| Formula | Space group | System | Theory | Result |
|---|---|---|---|---|
| zirconium sulfide (ZrS) | P4/nmm, #129 | (001)-oriented surface, 10.7 Å film | DFT-LDA | mean distance to the closest neighbouring atom 2.541 Å; slab thickness between the outermost nuclei 8.526 Å; min. internuclear distance 2.506 Å |
| TaMoN2 | Imm2 | (100) surface, 7.2 Å film | DFT (PBEsol) | mean distance to the closest neighbouring atom 2.106 Å; slab thickness between the outermost nuclei 5.618 Å; min. internuclear distance 2.056 Å |
| indium gallium aluminum phosphide (InGaAlP$_3$) | Imm2, #44 | (010)-oriented surface, 5.9 Å film | DFT (PBEsol) | mean distance to the closest neighbouring atom 2.389 Å; slab thickness between the outermost nuclei 4.503 Å; min. internuclear distance 2.340 Å |
| ordered W$_{0.5}$Mo$_{0.5}$Ni$_2$(100) surface | C2/m, #12 | 11.4 Å film | DFT (PBEsol) | mean distance to the closest neighbouring atom 2.511 Å; slab thickness between the outermost nuclei 10.03 Å; min. internuclear distance 2.488 Å |
| CaC2-type BaO$_2$(001) surface | - | 6.9 Å film | DFT (r2SCAN) | mean distance to the closest neighbouring atom 1.874 Å; slab thickness between the outermost nuclei 4.902 Å; min. internuclear distance 1.490 Å |
| intermetallic VSn$_2$(010) surface | Fddd, #70 | 4.7 Å film | DFT (PBE) | mean distance to the closest neighbouring atom 2.588 Å; slab thickness between the outermost nuclei 3.188 Å; min. internuclear distance 2.216 Å |
| LiCuClBr(11$\bar{2}$0) surface | P3m1, #156 | 15.5 Å film | DFT (PBEsol) | mean distance to the closest neighbouring atom 2.312 Å; slab thickness between the outermost nuclei 14.20 Å; min. internuclear distance 2.217 Å |
| HfZr2N3 | I4/mmm | (001) surface, 20.4 Å film | DFT (PBEsol) | mean distance to the closest neighbouring atom 2.232 Å; slab thickness between the outermost nuclei 18.20 Å; min. internuclear distance 2.157 Å |
| orthorhombic PtSi(010) surface | Pnma, #62 | 7.2 Å film | DFT (PBEsol) | mean distance to the closest neighbouring atom 2.372 Å; slab thickness between the outermost nuclei 5.377 Å; min. internuclear distance 2.344 Å |
| intermetallic MoNi | - | slab cut parallel to the (101) plane, about 11 Å thick ({111} on the underlying cubic axes), with Pt for the outermost Ni | DFT (PBEsol) | mean distance to the closest neighbouring atom 2.530 Å; thickness d from the bottommost to the topmost atom 9.315 Å; separation between a replacement atom and the closest atom in the rest of the thin film 2.665 Å |
| C40 NbSi2 | P6422 | (0001) surface, 13.1 Å film | DFT (PBEsol) | mean distance to the closest neighbouring atom 2.566 Å; slab thickness between the outermost nuclei 11.01 Å; min. internuclear distance 2.539 Å |
| zinc-blende GaSb(110) surface | F$\bar{4}$3m, #216 | 4.4 Å film | DFT (PBE) | mean distance to the closest neighbouring atom 2.647 Å; slab thickness between the outermost nuclei 2.788 Å; min. internuclear distance 2.647 Å |
| VPtNi | Imm2 | (010) surface, 7.3 Å film | DFT (PBE) | mean distance to the closest neighbouring atom 2.507 Å; slab thickness between the outermost nuclei 5.520 Å; min. internuclear distance 2.478 Å |
| barium silicide (BaSi$_2$) | P6/mmm, #191 | (11$\bar{2}$0)-oriented surface, 8.1 Å film | DFT-LDA | mean distance to the closest neighbouring atom 2.700 Å; slab thickness between the outermost nuclei 6.641 Å; min. internuclear distance 2.345 Å |
| BiScSe$_2$Te | R3m, #160 | freestanding sheet, 2 layers | PBE+D3(BJ) | mean distance to the closest neighbouring atom 2.834 Å; thickness d from the bottommost to the topmost atom 16.56 Å; mean interlayer spacing ⟨d⟩ 9.709 Å |
| bulk Janus 3R-MoSSe | - | freestanding sheet, 2 layers | PBE+D3(BJ) | mean distance to the closest neighbouring atom 2.446 Å; thickness d from the bottommost to the topmost atom 9.457 Å; mean interlayer spacing ⟨d⟩ 6.215 Å |